Calculated properties

Crystal & Symmetry & Case & Theory & Remark & Result \\
\hline
tetragonal silicon disulfide & - & (110) surface plane, 7.8 Å slab & HSEsol & - & calculated smallest direct gap 3.344 eV \\
RhNiAs & P4/nmm & (100) surface plane, 5.3 Å slab & LDA & doubtful: it includes the strain energy of another functional's geometry & surface energy 2.08 J/m² \\